{"compound": "ordered MgPbP0.5As1.5", "space_group": "C2", "method": "MGGAC", "calculated band gap [eV]": 0.91}
{"compound": "RbKAuBi", "space_group": "Ama2", "method": "HSE06", "atomic volume [Å³ per atom]": 38.4}
{"compound": "ordered CuGa0.5Al0.5Se2", "space_group": "I-42m", "method": "vdW-DF-cx", "shear modulus (VRH average) [GPa]": 22.91, "VRH Young's modulus [GPa]": 61.83, "single-crystal elastic constant C11 [GPa]": 88.14, "single-crystal elastic constant C12 [GPa]": 61.16, "single-crystal elastic constant C13 [GPa]": 57.57}
{"compound": "Si3CN4", "space_group": "Pm", "method": "r2SCAN+D3(BJ)", "electron effective mass m* [m0]": 0.52}
{"compound": "Al5N2As3", "space_group": "Imm2", "method": "HSE06", "lowest optical phonon frequency at Γ (imaginary shown as negative) [cm^-1]": 89.85}
{"compound": "ordered Mo0.5W0.5S3", "space_group": "P4cc", "method": "rVV10", "atomic volume [Å³ per atom]": 24.7}
{"compound": "MnSn4", "space_group": "Fmmm", "method": "optPBE-vdW", "magnetization M [μB per atom]": 0.00}
{"compound": "LaTlO3", "space_group": "P6_3/mmc", "method": "SevenNet-0 (machine-learned potential)", "shear modulus (VRH average) [GPa]": 36.17, "VRH Young's modulus [GPa]": 97.14, "single-crystal elastic constant C11 [GPa]": 153.2, "single-crystal elastic constant C12 [GPa]": 82.90, "single-crystal elastic constant C13 [GPa]": 81.80, "single-crystal elastic constant C33 [GPa]": 130.9}
{"compound": "Li2PbGeSe2S2", "space_group": "Fmm2", "method": "LDA", "m_h* (harmonic average over directions) [m0]": 0.546, "highest phonon frequency at q = 0 for the cell used in the calculation [cm^-1]": 385.0}
{"compound": "ScGaCu2O4", "space_group": "P-3m1", "system": "periodic 1/1 multilayer", "method": "r²SCAN", "remark": "doubtful: two programs disagree under PBEsol", "κ_l,avg (300 K) [W/m·K]": 17.26, "c-axis lattice thermal conductivity at 300 K [W/m·K]": 22.69, "κ_l,avg (300 K, no isotope scattering) [W/m·K]": 17.57}
{"compound": "WGeO4", "space_group": "I4_1md", "method": "PBEsol", "remark": "doubtful", "average bond length from Ge to its 6 closest atoms [Å]": 1.990}
{"compound": "Sr2CaMg3", "space_group": "P4/mmm", "method": "BLYP", "atomic volume [Å³ per atom]": 35.8}
{"compound": "D022 NbAl3", "space_group": "I4/mmm", "system": "-0.5% uniaxial strain parallel to [100]", "method": "PBEsol+DMFT", "largest long-lived d-shell local moment in the paramagnetic state [Bohr magnetons]": 0.065, "largest instantaneous d-shell moment m_inst [Bohr magnetons]": 1.702, "quasiparticle mass enhancement factor m*/m_b": 1.087}
{"compound": "Hf5Cu", "space_group": "P4/mmm", "method": "PBEsol", "average DOS within approximately ±0.2 eV of the Fermi level [states/eV per atom]": 1.092, "shear modulus (VRH average) [GPa]": 51.78, "VRH Young's modulus [GPa]": 135.3, "single-crystal elastic constant C11 [GPa]": 193.5, "single-crystal elastic constant C12 [GPa]": 65.17, "single-crystal elastic constant C13 [GPa]": 93.91}
{"compound": "RbK4AgO2Te", "space_group": "P4/mmm", "method": "HSE06", "E_f [eV atom⁻¹]": -1.03}
{"compound": "Si2S3O", "space_group": "C2", "system": "+3% biaxial strain in the (010) plane, other dimensions held", "method": "HSE12s", "calculated band gap [eV]": 4.55}
{"compound": "ordered Ga0.25Al0.75N", "space_group": "P-43m", "system": "biaxially strained by -0.75% in the (001) plane", "method": "PBEsol", "energy relative to the unstrained structure [meV per atom]": 1.126, "mean biaxial stress (tension positive) [GPa]": -2.072}
{"compound": "TlKHgTe", "space_group": "F-43m", "method": "PBEsol", "remark": "doubtful", "static k value": 22.6}
{"compound": "ordered Sc0.25Ga0.25Al0.5N", "space_group": "P3m1", "system": "-0.5% uniaxial strain parallel to [0001]", "method": "MACE-MPA-0 (machine-learned potential)", "atomic volume [Å³ per atom]": 11.8}
{"compound": "HfMoZrCN2", "space_group": "Cmcm", "system": "under an applied pressure of 4 GPa", "method": "rSCAN", "calculated band gap [eV]": 0.00}
{"compound": "C40 CrSi2", "method": "PBEsol", "a-axis lattice constant [Å]": 4.367, "cell parameter along the c axis [Å]": 6.316, "D_calc [g/cm3]": 5.166, "nearest-neighbor distance averaged over all atoms [Å]": 2.453, "observed": "a = 4.422, c = 6.351 Å (hexagonal), density 5 g/cm³ (300 K)"}
{"compound": "Y3AsSe2", "space_group": "C2/m", "method": "PBEsol", "average DOS within approximately ±0.4 eV of the Fermi level [states/eV per atom]": 0.401, "highest phonon frequency at q = 0 for the cell used in the calculation [cm^-1]": 219.8}
{"compound": "2H-Ag", "method": "HSE12", "average DOS within approximately ±0.4 eV of the Fermi level [states/eV per atom]": 0.245, "highest phonon frequency at q = 0 for the cell used in the calculation [cm^-1]": 160.9}
{"compound": "CsSnH", "space_group": "P21/m", "method": "HISS+SOC", "atomic volume [Å³ per atom]": 34.1}
{"compound": "ZnSe", "space_group": "R3m", "system": "biaxially strained by -2% in the (0001) plane", "method": "r²SCAN", "lowest optical phonon frequency at Γ (imaginary shown as negative) [cm^-1]": 43.51}
{"compound": "Sn2O3", "space_group": "C2/m", "system": "-1% biaxial strain in the (001) plane", "method": "evGW0@r2SCAN", "calculated smallest direct gap [eV]": 3.119}
{"compound": "Rb2K2Sr3CaP4", "space_group": "Fmm2", "method": "r²SCAN", "electron effective mass m* [m0]": 0.29}
{"compound": "rhombohedral BiFeO3", "space_group": "R3c", "system": "+1% biaxial strain in the (10-10) plane", "method": "MS-B86bl", "max. atomic spin moment m_s [Bohr magnetons]": 3.910, "observed": "unstrained BiFeO3 (R3c): ordered moment 3.75 μB (for Fe)"}
{"compound": "Ta2SiGe", "space_group": "P2/m", "method": "PBEsol", "D_calc [g/cm3]": 12.06, "nearest-neighbor distance averaged over all atoms [Å]": 2.589, "a-axis lattice constant [Å]": 2.949, "b [Å]": 3.799, "cell parameter along the c axis [Å]": 5.837, "∠(a, c) of the conventional cell [degrees]": 103.2}
{"compound": "NbNiCu", "space_group": "I4mm", "method": "HSE06", "atomic volume [Å³ per atom]": 13.3}
{"compound": "AcHgO6I", "space_group": "P312", "system": "biaxially strained by +1% in the (10-10) plane", "method": "PET-MAD-S 1.6+D3(BJ) (machine-learned potential)", "atomic volume [Å³ per atom]": 15.5}
{"compound": "TaMo2AlB8", "space_group": "P6/mmm", "method": "HSE06", "calculated band gap [eV]": 0.00}